CsInTeBr2O3 (space group P-1) (temperature: 300) was studied in Boltzmann equation in PET-MAD, on a structure that the potential relaxed and DFT didn't, where its MLIP-BTE fraction of phonon thermal conductivity arising from intermode tunneling at 300 K equals 37.65 %, its proportion of heat-carrying phonon scattering due to 4-phonon interactions at 300 K (Peierls-Boltzmann equation, machine-learning force field) equals 15.2 %, its MLIP-BTE mean free path Λ50 at 50% thermal conductivity accumulation at 300 K equals 4.0 nm, its a-axis lattice thermal conductivity at 300 K (BTE, machine-learned potential) equals 0.46 W m⁻¹ K⁻¹, its BTE-calculated LTC along the b axis at 300 K using a machine-learning force field (MLFF) equals 0.62 W m⁻¹ K⁻¹ and its c-axis lattice thermal conductivity at 300 K from the Boltzmann transport equation with a machine-learned potential equals 0.30 W m⁻¹ K⁻¹.
Within Boltzmann equation in PET-MAD, on a structure that the potential relaxed and DFT didn't, ordered Cd₀.₅Zn₀.₅Se (space group No. 115) (temperature: 300, grain: 50) is found to have a MLIP-BTE fraction of phonon thermal conductivity arising from intermode tunneling at 300 K of 0.91 %, a proportion of heat-carrying phonon scattering due to 4-phonon interactions at 300 K (Peierls-Boltzmann equation, machine-learning force field) of 16.8 %, a MLIP-BTE mean free path Λ50 at 50% thermal conductivity accumulation at 300 K of 108.9 nm, an a-axis lattice thermal conductivity at 300 K (BTE, machine-learned potential) of 8.02 W m⁻¹ K⁻¹, a BTE-calculated LTC along the b axis at 300 K using a machine-learning force field (MLFF) of 8.02 W m⁻¹ K⁻¹ and a c-axis lattice thermal conductivity at 300 K from the Boltzmann transport equation with a machine-learned potential of 6.96 W m⁻¹ K⁻¹.
NaCaBi (space group No. 194) (temperature: 300) was studied in Boltzmann equation in PET-MAD, on a structure that the potential relaxed and DFT didn't, where its MLIP-BTE fraction of phonon thermal conductivity arising from intermode tunneling at 300 K equals 10.00 %, its proportion of heat-carrying phonon scattering due to 4-phonon interactions at 300 K (Peierls-Boltzmann equation, machine-learning force field) equals 9.0 %, its MLIP-BTE mean free path Λ50 at 50% thermal conductivity accumulation at 300 K equals 8.6 nm, its a-axis lattice thermal conductivity at 300 K (BTE, machine-learned potential) equals 0.96 W m⁻¹ K⁻¹, its BTE-calculated LTC along the b axis at 300 K using a machine-learning force field (MLFF) equals 0.96 W m⁻¹ K⁻¹ and its c-axis lattice thermal conductivity at 300 K from the Boltzmann transport equation with a machine-learned potential equals 1.56 W m⁻¹ K⁻¹.
NaCu₃HfSe₄ (space group No. 215) (temperature: 300) was studied in Boltzmann equation in PET-MAD, on a structure that the potential relaxed and DFT didn't, where its MLIP-BTE fraction of phonon thermal conductivity arising from intermode tunneling at 300 K equals 12.80 %, its proportion of heat-carrying phonon scattering due to 4-phonon interactions at 300 K (Peierls-Boltzmann equation, machine-learning force field) equals 13.6 %, its MLIP-BTE mean free path Λ50 at 50% thermal conductivity accumulation at 300 K equals 13.2 nm, its a-axis lattice thermal conductivity at 300 K (BTE, machine-learned potential) equals 1.05 W m⁻¹ K⁻¹, its BTE-calculated LTC along the b axis at 300 K using a machine-learning force field (MLFF) equals 1.05 W m⁻¹ K⁻¹ and its c-axis lattice thermal conductivity at 300 K from the Boltzmann transport equation with a machine-learned potential equals 1.05 W m⁻¹ K⁻¹.